DFT results

* bare Si(001)-(2×1) surface with rebonded SB steps, reaction SiH3CH3(g) → SiH2CH3* + H* (dissociative adsorption) at the two atoms of the upper terrace's last dimer (bare Si and bare Si), 4.73 nm² cell: transition-state theory on RPBE//r2SCAN+rVV10 (remark: r2SCAN+rVV10 missed its lab check on barriers; the steps were kept buckled, though a level form with spins is lower in some methods) log₁₀ of the rate of crossing the barrier from the gas, per free site, in s⁻¹, at p = 1 Torr and T = 400 °C -0.7, log₁₀ of the rate of crossing the barrier from the gas, per free site, in s⁻¹, at p = 1 Torr and T = 600 °C -0.1, log₁₀ of the rate of crossing the barrier from the gas, per free site, in s⁻¹, at p = 1 Torr and T = 800 °C 0.4, log₁₀ of the rate of crossing the barrier from the gas, per free site, in s⁻¹, at p = 1 Torr and T = 1000 °C 0.7
* amorphous Si₃N₄ with NH₂ and NH surface densities of 4.3 and 4.3 nm⁻², etch step (*N)3Si(NH2) + HF(g) → (*N)3SiF + NH3(g) (HF replacing NH2), at the Si that starts bonded to N at 1.73, N at 1.73, N at 1.79 and N at 1.79 Å, whose 1.73 Å bond breaks, 1.16 nm² cell: transition-state theory on r2SCAN+rVV10 (remark: this method missed its lab check on barriers; its edge-sharing tetrahedra may be unusually reactive; one patch of a glass that a learned potential made; one site of one small amorphous model; the surface is metastable, as it has a lower form) base-10 logarithm of the reaction rate in s⁻¹ per unoccupied site, starting from the gaseous reactant at 1 Torr and 250 °C 0.5, base-10 logarithm of the reaction rate in s⁻¹ per unoccupied site, starting from the gaseous reactant at 1 Torr and 600 °C 1.2, log₁₀ of the surface reaction rate constant k (s⁻¹) from the adsorbed state at 25 °C -7.4, log₁₀ of the surface reaction rate constant k (s⁻¹) from the adsorbed state at 250 °C 1.1, log₁₀ of the surface reaction rate constant k (s⁻¹) from the adsorbed state at 600 °C 5.6
* hydroxylated MgO(111) (bridging OH coverage 13.1 nm⁻²), reaction O-Mg(C5H5)* + H2O → O-Mg(OH)* + CpH (co-reactant's ligand exchange; following O-H* + MgCp2 → O-Mg(C5H5)* + CpH; the grafted Mg is bonded to one O and two OH of the surface), 0.91 nm² cell: transition-state theory on r2SCAN+rVV10 (remark: this method missed its lab check on barriers; a lower path may exist; the products lie above the transition state) log₁₀ of the rate of crossing the barrier from the gas, per free site, in s⁻¹, at p = 1 Torr and T = 100 °C -0.2, log₁₀ of the rate of crossing the barrier from the gas, per free site, in s⁻¹, at p = 1 Torr and T = 200 °C 0.3, log₁₀ of the rate of crossing the barrier from the gas, per free site, in s⁻¹, at p = 1 Torr and T = 300 °C 0.7, log₁₀ of the rate of crossing the barrier from the gas, per free site, in s⁻¹, at p = 1 Torr and T = 400 °C 1.0, log10 k (s⁻¹) for barrier crossing from the adsorbed state, 100 °C 0.9, log10 k (s⁻¹) for barrier crossing from the adsorbed state, 200 °C 3.6
* amorphous SiO₂ with a surface OH concentration of 4.1 × 10¹⁴ cm⁻², etch step (*O)2SiF2 + CH3F(g) → (*O)SiF3 + *OCH3 (CH3F breaking the Si-O back bond; once the site has reacted with 1 HF), at the Si that starts bonded to F at 1.57, F at 1.58, O at 1.60 and O at 1.61 Å, whose 1.61 Å bond breaks, 1.45 nm² cell: transition-state theory on HSE06-D3(BJ)//r2SCAN+rVV10 with a ωB97M-V cluster correction (remark: r2SCAN+rVV10 missed its lab check on barriers; one patch of a glass that a learned potential made; one site of one small amorphous model; the surface is metastable, as it has a lower form) base-10 logarithm of the reaction rate in s⁻¹ per unoccupied site, starting from the gaseous reactant at 1 Torr and 25 °C -34.1, base-10 logarithm of the reaction rate in s⁻¹ per unoccupied site, starting from the gaseous reactant at 1 Torr and 250 °C -18.7, base-10 logarithm of the reaction rate in s⁻¹ per unoccupied site, starting from the gaseous reactant at 1 Torr and 600 °C -10.3, log₁₀ of the surface reaction rate constant k (s⁻¹) from the adsorbed state at 25 °C -29.4, log₁₀ of the surface reaction rate constant k (s⁻¹) from the adsorbed state at 250 °C -11.9, log₁₀ of the surface reaction rate constant k (s⁻¹) from the adsorbed state at 600 °C -2.6
* otherwise H-covered Si(001)-2×1, reaction GeCl4(g) → GeCl3* + Cl* (dissociative adsorption; GeCl3 goes to the Ge atom and Cl to the Si atom) at the two atoms of one dimer (bare Si and bare Ge), 2.36 nm² cell: transition-state theory on rev-vdW-DF2//r2SCAN+rVV10 (remark: r2SCAN+rVV10 missed its lab check on barriers) log₁₀ of the rate of crossing the barrier from the gas, per free site, in s⁻¹, at p = 1 Torr and T = 400 °C 3.7, log₁₀ of the rate of crossing the barrier from the gas, per free site, in s⁻¹, at p = 1 Torr and T = 600 °C 3.3, log₁₀ of the rate of crossing the barrier from the gas, per free site, in s⁻¹, at p = 1 Torr and T = 800 °C 3.1, log₁₀ of the rate of crossing the barrier from the gas, per free site, in s⁻¹, at p = 1 Torr and T = 1000 °C 3.0, log10 k (s⁻¹) for barrier crossing from the adsorbed state, 400 °C 11.8, log10 k (s⁻¹) for barrier crossing from the adsorbed state, 600 °C 11.9
* 2×1-reconstructed Ge(001), otherwise H-terminated, reaction SiH3CH3(g) → SiH2CH3* + H* (dissociative adsorption) at the two atoms of one dimer (bare Ge and bare Ge), 2.56 nm² cell: transition-state theory on HSE06-D3(BJ)//r2SCAN+rVV10 with a ωB97M-V cluster correction (remark: r2SCAN+rVV10 missed its lab check on barriers) log₁₀ of the rate of crossing the barrier from the gas, per free site, in s⁻¹, at p = 1 Torr and T = 300 °C -1.0, log₁₀ of the rate of crossing the barrier from the gas, per free site, in s⁻¹, at p = 1 Torr and T = 400 °C -0.5, log₁₀ of the rate of crossing the barrier from the gas, per free site, in s⁻¹, at p = 1 Torr and T = 500 °C -0.2, log10 k (s⁻¹) for barrier crossing from the adsorbed state, 300 °C 5.2, log10 k (s⁻¹) for barrier crossing from the adsorbed state, 400 °C 6.2, log10 k (s⁻¹) for barrier crossing from the adsorbed state, 500 °C 7.1
* H-covered In0.5Ga0.5P(001)-2×2, reaction In(CH3)3(g) + H* → In(CH3)2* + CH4(g) (exchange with a surface group; the molecule's C atom bonds to the surface group's H atom, and the rest of the molecule stays on the surface) at a surface P atom, one H on each dimer, 1.28 nm² cell: transition-state theory on HSE06-D3(BJ)//r2SCAN+rVV10 (remark: not checked against measurements; one random arrangement of the alloy) log₁₀ of the rate of crossing the barrier from the gas, per free site, in s⁻¹, at p = 1 Torr and T = 400 °C 2.5, log₁₀ of the rate of crossing the barrier from the gas, per free site, in s⁻¹, at p = 1 Torr and T = 550 °C 2.1, log₁₀ of the rate of crossing the barrier from the gas, per free site, in s⁻¹, at p = 1 Torr and T = 700 °C 1.8, log10 k (s⁻¹) for barrier crossing from the adsorbed state, 400 °C 6.3, log10 k (s⁻¹) for barrier crossing from the adsorbed state, 550 °C 7.5, log10 k (s⁻¹) for barrier crossing from the adsorbed state, 700 °C 8.2